First-principles data

low-density non-crystalline InGaZnO₄ (mass density 4.75 g/cm³), Ga atom (bonded to 4 O; 3.52 Å from the defect) at interstitial H (charge -1; as a hydroxyl; nearest metals Zn at 2.6 Å, In at 2.7 Å, Ga at 2.7 Å, Zn at 2.8 Å and Ga at 2.9 Å) by LAK on r2SCAN geometries (remark: such values missed their lab check; a learned potential made the glass; metals trap two of the electrons, and in HSE06 such forms are almost never as stable as charge +1; includes a lasting rearrangement of the glass; the sign means little, as η is near 1) -> quadrupole interaction constant C_Q of the ⁷¹Ga nucleus -16.6 MHz
elementary step RhCl(PF₃)₂* + AlCl₂* → Rh(PF₃)₂* + AlCl₃* on Al/Rh-terminated RhAl(110) by harmonic transition-state theory on r2SCAN+rVV10//rev-vdW-DF2 (remark: the same calculation in rev-vdW-DF2 missed its lab check on barriers) -> log10 of the reverse rate coefficient in s⁻¹ per surface site at 300 °C, for unit coverages of the reacting species 7.2
amorphous TiO₂ film surface with an areal OH density of 4.1/nm², reaction O-H* + Ru(cymene)(chd) → O-Ru(chd)(cymene·H)* (Ru(cymene)(chd) = (1,3-cyclohexadiene)(p-cymene)ruthenium), 1.46 nm² periodic slab, gas held at 10 Pa by transition-state theory on r2SCAN+rVV10 (remark: this method missed its lab check on sticking probabilities; a lower path may exist; one patch of a glass that a learned potential made; the product can fall back, so it assumes a further step that takes 1 s; with estimated vibrations) -> log10 of the net rate per site in s⁻¹ at 150 °C, ignoring competing reactions -7.1, log10 of the net rate per site in s⁻¹ at 250 °C, ignoring competing reactions -8.8, log10 of the net rate per site in s⁻¹ at 350 °C, ignoring competing reactions -10.0, log10 of the net rate per site in s⁻¹ at 450 °C, ignoring competing reactions -10.8
alpha-quartz SiO₂, Al–F defect pair (Al_Si–F_O), charge +1, spin 1/2, about C1 symmetry, nucleus: F with 1 Si at 1.68 Å and 1 Al at 1.81 Å, part of the defect, 2.77 Å from the atom with the most spin by DFT-HSE06 (remark: HSE06, which gave the structure, may spread the hole too far) -> net unpaired spin inside the atomic Voronoi polyhedron -0.002 electrons
amorphous HfO₂ film surface with an areal OH density of 6.7/nm², reaction O-H* + Hf(NMe2)4 → O-Hf(NMe2)3* + HNMe2 (Hf(NMe2)4 = tetrakis(dimethylamido)hafnium) at a full inhibitor layer of (dimethylamino)trimethylsilane (bound by SiMe3(NMe2) + H* → SiC3H9* + C2H7N; 2.5 per nm²), cell footprint 1.19 nm² by optB88-vdW//r2SCAN+rVV10 (remark: not checked against measurements; a surface atom is drawn up, over an unknown barrier; one patch of a glass that a learned potential made) -> energy of the adsorbed products relative to the separated reactants -0.81 eV, reaction energy between isolated reactants and isolated products -0.39 eV
isolated system of one neutral calcium atom and one neutral titanium atom, lowest potential curve found, separated-atom asymptote set to zero by scalar-relativistic MP2 (remark: not checked against measurements; less sure, as one determinant describes the pair poorly) -> energy relative to the separated atoms at R = 2 Å 2.777 eV, energy relative to the separated atoms at R = 2.2 Å 2.192 eV
isolated Ti adatom on Ag(111) by transition-state theory on RPBE with r2SCAN+rVV10's prefactor (remark: the same calculation in r2SCAN+rVV10 missed its lab check on barriers; only a scale, as the barrier is under 3 kT) -> hopping rate per path in the easiest direction at 25 °C 9.3e+11 s⁻¹, hopping rate per path in the easiest direction at 100 °C 1.1e+12 s⁻¹, hopping rate per path in the easiest direction at 250 °C 1.2e+12 s⁻¹, hopping rate per path in the easiest direction at 400 °C 1.3e+12 s⁻¹
isolated system of one neutral vanadium atom and one neutral lutetium atom, lowest electronic state found, head-on collision, vs. center-of-mass energy by scalar-relativistic r2SCAN (remark: not checked against measurements) -> minimum internuclear distance at a collision energy of 300 eV 0.830 Å, minimum internuclear distance at a collision energy of 1000 eV 0.616 Å, minimum internuclear distance at a collision energy of 3000 eV 0.4431 Å
diamond cubic Si [Fd-3m], Au on Si's site, charge 0, spin 1/2, about C1 symmetry, nucleus: Au with 4 Si at 2.38 to 2.44 Å, part of the defect, 2.44 Å from the atom with the most spin by DFT-HSE06 (remark: not the lowest state that a search found; the ground state is unsure) -> net unpaired spin inside the atomic Voronoi polyhedron 0.173 electrons, PAW-sphere s spin population of the atom -0.004 electrons, site-projected net spin of p character (PAW sphere) 0.082 electrons, d contribution to the site's PAW-sphere spin magnetisation 0.036 electrons
gaseous Ru(CO)3(PF3), name: tricarbonyl(trifluorophosphine)ruthenium by binary-encounter-Bethe (BEB) theory on Hartree-Fock orbitals with an ωB97M-V threshold (remark: not checked against measurements; Hartree-Fock's electronic state may differ from DFT's) -> electron collisional ionisation rate coefficient in a Maxwellian plasma with kT_e = 2 eV 4.2e-16 m³/s, electron collisional ionisation rate coefficient in a Maxwellian plasma with kT_e = 3 eV 2.8e-15 m³/s, electron collisional ionisation rate coefficient in a Maxwellian plasma with kT_e = 5 eV 1.7e-14 m³/s, electron collisional ionisation rate coefficient in a Maxwellian plasma with kT_e = 10 eV 9.4e-14 m³/s
ZnTe [F-43m], interstitial Ru by r2SCAN+rVV10 with HSE06 band edges (remark: a lower state may be missing; such peaks were too low in GaN) -> E_em (radiative e⁻ capture, initial charge +1) 1.26 eV
adsorbed I2 on the Si-terminated (011) surface of MnP-type RhSi (axis convention b < a < c) by optB88-vdW//rev-vdW-DF2 (remark: the same calculation in rev-vdW-DF2 missed its lab check on binding energies; some starts fell apart, so it may be short-lived) -> Gibbs free energy change on adsorption (harmonic) at 200 °C and 10 Pa -0.04 eV, Gibbs free energy change on adsorption (harmonic) at 300 °C and 10 Pa 0.19 eV, Gibbs free energy change on adsorption (harmonic) at 400 °C and 10 Pa 0.42 eV
amorphous 4:2:3 indium-gallium-zinc oxide, In atom (neighbours O at 2.07, 2.11, 2.12 and 2.13 Å; H at 1.89 Å; nearest metal In at 3.25 Å; 1.89 Å from the defect) at an O vacancy holding one H (charge +1; as H on metal; the missing O was bonded to 3 In and 1 Zn; nearest metals In at 2.1 Å, In at 2.3 Å, Zn at 2.4 Å, In at 2.7 Å and Zn at 3.1 Å) by DFT-r2SCAN (remark: not checked against measurements; a learned potential made the glass; without the cell's charged background, about 0.2 eV higher per unit of positive charge; with the core hole its sign may differ) -> In 1s XPS binding energy shift (initial-state approximation) referenced to the mean of all In sites in the defect-free film 0.05 eV, In 1s binding energy shift in the initial-state approximation, relative to the same atom without the defect 0.20 eV
otherwise H-terminated Si(001)-(2×1) with rebonded SB steps, reaction Si2H6(g) → SiH3* + SiH3* (dissociative adsorption) at two neighbouring rebonded atoms at a step's foot (bare Ge and bare Ge), cell cross-section 4.73 nm² parallel to the surface by transition-state theory on RPBE//r2SCAN+rVV10 (remark: r2SCAN+rVV10 missed its lab check on barriers) -> log10 of the gas-surface reaction rate in s⁻¹ per free site at a reactant gas pressure of 1 Torr and 400 °C -2.7, log10 of the gas-surface reaction rate in s⁻¹ per free site at a reactant gas pressure of 1 Torr and 600 °C -1.6, log10 of the gas-surface reaction rate in s⁻¹ per free site at a reactant gas pressure of 1 Torr and 800 °C -0.9, log10 of the gas-surface reaction rate in s⁻¹ per free site at a reactant gas pressure of 1 Torr and 1000 °C -0.4
the reaction CH3NC(CH3)(O)NCH3* → Me-amd* + O* on Ru(0001), Me-amd: N,N'-dimethylacetamidinate by RPBE//rev-vdW-DF2 -> E_a from the adsorbed reactant 0.38 eV
amorphous 1:3:2 indium-gallium-zinc oxide, O atom (neighbours Ga at 1.79 Å (which has 4 O), Ga at 1.83 Å (3 O), Zn at 2.46 Å (5 O); 3.4 Å from the defect) at an O vacancy (charge +1; the missing O was bonded to 2 Ga and 1 Zn; nearest metals Ga at 1.8 Å, Ga at 1.9 Å, Zn at 2.7 Å, Ga at 3.5 Å and Zn at 3.6 Å) by HSE06 on r2SCAN geometries (remark: not checked against measurements; a learned potential made the glass; this form is never the stable one in HSE06) -> ¹⁷O isotropic hfcc -17.6 MHz, smallest-magnitude principal value of the ¹⁷O hyperfine tensor -5.5 MHz, ¹⁷O hyperfine principal value (intermediate in magnitude) -5.9 MHz, largest-magnitude ¹⁷O A-tensor principal component -41.5 MHz
one Cu dopant at a first-layer Rh lattice site of the Rh(111) slab by rev-vdW-DF2 -> signed vertical distance of Cu above the clean slab's top atoms 0.05 Å, Cu offset from the lattice site 0.05 Å, nearest Cu–Rh separation 2.69 Å, partial charge on Cu from Bader analysis 0.15 e, largest atomic displacement in the host lattice 0.02 Å
one Co atom on a substrate-free GaSe single layer with an isolated Se vacancy in the uppermost Se plane, adatom arriving from the upper side, at its relaxed position by r2SCAN+rVV10 (remark: this method missed its lab check) -> atom height above the monolayer mid-plane 2.29 Å
c-In₂O₃, S atom occupying an O lattice site, charge +2, atom: In with 5 O at 2.07 to 2.66 Å and 1 S at 2.37 Å, 2.4 Å from the defect by DFT-r2SCAN -> QTAIM atomic charge of In in the ground state 1.79 e, defect-induced change in the Bader charge on indium -0.14 e
IrF₆(ads) → IrF₅(ads) + F(ads) on Ir(111) at a Si precoverage of 7.8 nm⁻², 1.03 nm² of surface per periodic cell by RPBE//rev-vdW-DF2 (remark: the surface itself rearranges; an adsorbed state may be short-lived; it may split as it lands; further bonds break past the saddle) -> E_a from the adsorbed reactant 0.00 eV
monoclinic (P21/c) ZrO2 with Ge on 12.5% of the cation sites, with the dopants filling adjacent cation planes in turn, normal to the polar phase's a axis, stress-free, Zr28Ge4O64 cell by DFT-HSE06 -> ε_r^S (static, mean) 19.8, minimum principal value of the static relative permittivity tensor at fixed strain 16.7, intermediate principal low-frequency dielectric constant at constant strain, ionic plus electronic 20.5, greatest principal value of the static relative permittivity tensor at zero strain change 22.1
Au(111) with 3.4 Cl/nm² on the terrace, etch step *AuCl + *Cl → AuCl2(g) (the Au is an adatom, and takes Cl from the terrace), simulation cell with a 1.16 nm² cross-section parallel to the surface by r2SCAN+rVV10 (remark: the open-shell product is less sure) -> ZPE correction to ΔE_r to the separated products -0.01 eV
gas-phase dissociative electron attachment e⁻ + iPr-fmd → (CH3)2CHNCHNC(CH3)2 + H⁻, parent molecule: the neutral radical of the N,N'-diisopropylformamidinato ligand by ωB97M-V//ωB97X-D3(BJ) (remark: not checked against measurements) -> E_th (thermochemical, 0 K) 0.65 eV
single O₂ molecule in an interstitial position in amorphous 5:1 Ga-Zn oxide, charge -1, as a superoxide ion, with O bonded to Ga at 2.17 Å, Zn at 2.29 Å, and O bonded to Ga at 2.07 Å by DFT-r2SCAN (remark: a learned potential made the glass) -> bond distance R_O–O 1.330 Å, highest harmonic vibrational frequency of the defect atoms (host fixed) 1161 1/cm, mean atoms-in-molecules (AIM) charge of that oxygen -0.42 e
amorphous In-Zn oxide (In:Zn = 5:1), O atom (bonded to 4 In; 3.87 Å from the defect) at interstitial H (charge +1; as a hydroxyl; nearest metals In at 2.6 Å, In at 2.7 Å, In at 2.7 Å, In at 2.8 Å and In at 3.0 Å) by HSE06 on r2SCAN geometries (remark: such values missed their lab check; a learned potential made the glass) -> ¹⁷O quadrupolar coupling constant C_Q 3.15 MHz
amorphous 2:1:1 indium-gallium-zinc oxide, In atom (bonded to 5 O and 1 H; to 6 O without the defect; 1.94 Å from the defect) at an O vacancy holding two H (charge +2; as one H on metal and a hydroxyl; the missing O was bonded to 3 In; nearest metals In at 1.9 Å, In at 2.1 Å, In at 2.3 Å, In at 3.1 Å and Ga at 3.3 Å) by HSE06 on r2SCAN geometries (remark: such values missed their lab check, which had only other elements; a learned potential made the glass) -> ¹¹⁵In nuclear quadrupole coupling constant (C_Q) 83 MHz
amorphous 1:4:1 indium-gallium-zinc oxide, H atom (neighbours Ga at 1.70 Å (which has 4 O), Zn at 1.81 Å (3 O); nearest O at 2.53 and 2.58 Å) at an O vacancy holding one H (charge 0; as H on metal; the missing O was bonded to 2 Ga and 1 Zn; nearest metals Ga at 1.8 Å, Ga at 2.0 Å, Zn at 2.1 Å, Ga at 2.9 Å and Ga at 3.6 Å) by DFT-r2SCAN (remark: not checked against measurements; a learned potential made the glass; it may ionize in a larger cell; this form is never the stable one in HSE06) -> isotropic hyperfine coupling a_iso(¹H) 111 MHz, A_min(¹H) (hyperfine principal value of smallest magnitude) 107 MHz, ¹H hyperfine coupling tensor principal component (intermediate in magnitude) 109 MHz, principal ¹H hyperfine coupling constant of greatest magnitude 117 MHz
N₂* → 2 N* on CN-precovered Mo(110) (5.3 CN/nm²), 1.12 nm² of surface per periodic cell by r2SCAN+rVV10//rev-vdW-DF2 (remark: the same calculation in rev-vdW-DF2 missed its lab check on clean surfaces' barriers; the layer rearranges into a higher form than its reference, and a lower one may exist; any barrier to entering the layer is left out) -> energy of the activated complex relative to the reactant in the gas phase -0.02 eV
surface reaction cyclo[C(CH₂CH₃)(SiH)CHCHCHCH]* → cyclo[C(CH₂CH₃)(Si)CHCHCHCH]* + H* on a δ-Ni₂Si(100) surface terminated by Ni (axes chosen so that b < a < c) by r2SCAN+rVV10//rev-vdW-DF2 (remark: not checked against measurements) -> energy change of the surface reaction, each species adsorbed on its own -0.20 eV
the reaction TiBr3* → TiBr2* + Br* on Si-terminated C49-TiSi2(021) (axes a < c < b) by RPBE//rev-vdW-DF2 (remark: this method puts whole depositions too far uphill; the surface itself rearranges) -> energy change of the surface reaction, each species adsorbed on its own -0.42 eV
indium zinc oxide (amorphous, 1 In per 5 Zn), Zn atom (bonded to 4 O; 3.19 Å from the defect) at an O vacancy (charge +2; the missing O was bonded to 4 Zn; nearest metals Zn at 2.0 Å, Zn at 2.4 Å, Zn at 2.4 Å, Zn at 2.5 Å and Zn at 3.2 Å) by DFT-r2SCAN (remark: such values missed their lab check; a learned potential made the glass; includes a lasting rearrangement of the glass) -> ⁶⁷Zn quadrupolar coupling constant C_Q -15.4 MHz, EFG tensor asymmetry 0.87
chlorine-modified β-Si₃N₄(101̄0), obtained from the clean surface by replacing 3.0 N/nm² with 3 Cl apiece, reaction N(surface) + 3 HCl(g) → 3 Cl(surface) + NH3(g), simulation cell with a 1.32 nm² cross-section parallel to the surface by RPBE//r2SCAN+rVV10 (remark: not checked against measurements; a rebuilt layer, which a real surface needn't reach; this coverage is unstable against its neighbours, or a lower structure was missed) -> coverage-averaged reaction energy, 0 → this coverage -3.88 eV, average reaction energy from 2.3 per nm² to this coverage -4.20 eV